First-principles data

Formula & Symmetry & Case & Functional & Remark & Result \\
\hline
β-silicon nitride & - & O–H defect pair ($\mathrm{O_{N}}$–$\mathrm{H_{i}}$), N site, CN = 3 (Si), d$_{avg}$ = 1.74 Å, M = 1 μB (q = -1), 0 μB (q = -2), metastable at q = -1 & DFT-r2SCAN & one charge is never the lowest (negative U); it has rearranged away from the named sites; the pair isn't bound at some charges; this method missed its lab check & (1-/2-) double acceptor level above the valence band 3.38 eV; (1-/2-) double acceptor level below the conduction band 1.60 eV \\
silicon & - & Pt interstitial defect, total spin moment of 1 μB in the +1 charge state and 0 μB in the 0 charge state & HISS & this method missed its lab check & (1+/0) donor level above the valence band 0.16 eV; (1+/0) donor level below the conduction band 1.26 eV \\
one excess Au atom in hydrogenated a-SiCN at 39 at.% H & - & lowest-energy site per supercell, averaged over supercells & DFT-r2SCAN & not checked against measurements; the glass is a bond-switching model; charge or spin leaves the guest in some cells; a charge between them is left out, as it didn't stay on the guest; inside a band & (3+/1+) transition level above the valence band -0.55 eV \\
Pb2ZrTiO6 & R3m & Sn on Ti's site & DD-RSH-CAM & - & (1+/0) donor level above the valence band 0.18 eV \\
silicon carbodiimide nitride & Aea2 & Rh substituting for C & G₀W₀@r2SCAN + r2SCAN relaxation energies & less sure for a partly filled d or f shell; the host's gap may be too narrow; not converged with the cell's size; not checked against measurements & (1+/0) donor level above the valence band 2.25 eV \\
monoclinic hafnium oxide & P2$_1$/c & Lu–vacancy defect pair ($\mathrm{Lu_{Hf}}$–$\mathrm{V_{O}}$), O site in a shell of 3 Hf, mean radius 2.08 Å, charge states -1 and -2 with net moments of 0 μB and 1 μB respectively & DFT-r2SCAN & the pair isn't bound at some charges; one charge would lose its carrier to a band; this method missed its lab check & (1-/2-) double acceptor level above the valence band 4.74 eV; (1-/2-) double acceptor level below the conduction band -0.15 eV \\
monoclinic gallium oxide & - & Au substituting for Ga, Ga site in a shell of 6 O, mean radius 2.00 Å, charge states +2 and +1 with net moments of 0 μB and 1 μB respectively & DD-r2SCAN & - & (2+/1+) double donor level above the valence band 1.90 eV; (2+/1+) double donor level below the conduction band 3.64 eV \\
GaAl3P4 & P-43m & Mn on Ga's site, an ordered alloy & r2SCAN with HSE06 band edges & less sure for a partly filled d or f shell; this method missed its lab check & (1+/0) donor level above the valence band 0.40 eV; (1+/0) donor level below the conduction band 1.91 eV; (0/1-) acceptor level above the valence band 0.75 eV; (0/1-) acceptor level below the conduction band 1.55 eV \\
cubic Sc2O3 & Ia-3 & vanadium (V, which isn't a vacancy) on Sc's site, on the 24d site with 6 O neighbours at a mean 2.12 Å & DFT-HSE06 & less sure for a partly filled d or f shell; the host's gap may be too narrow; this method missed its lab check & (2+/1+) double donor level above the valence band 1.67 eV; (2+/1+) double donor level below the conduction band 4.05 eV; (1+/0) donor level above the valence band 2.61 eV; (1+/0) donor level below the conduction band 3.11 eV; (0/1-) acceptor level above the valence band 4.49 eV; (0/1-) acceptor level below the conduction band 1.22 eV \\
rutile GeO2 & P42/mnm & Se on O's site & DD-RSH-CAM & the host's gap may be too wide & (1+/0) donor level above the valence band 2.72 eV; (1+/0) donor level below the conduction band 2.47 eV \\
Al$_2$SbAs & P-4m2 & Re substituting for Al, ordered phase of the alloy & r2SCAN+rVV10 with HSE06 band edges & spin-orbit coupling matters here, and is left out; less sure for a partly filled d or f shell; a charge may not be stable & (2+/1+) double donor level above the valence band 0.14 eV; (2+/1+) double donor level below the conduction band 1.20 eV \\
quartz (silica) & P3$_2$21 & Mg–P defect pair ($\mathrm{Mg_{Si}}$–$\mathrm{P_{Si}}$), total spin moment of 1 μB in the 0 charge state and 0 μB in the -1 charge state & DFT-HSE06 & - & (0/1-) acceptor level above the valence band 2.21 eV; (0/1-) acceptor level below the conduction band 5.61 eV \\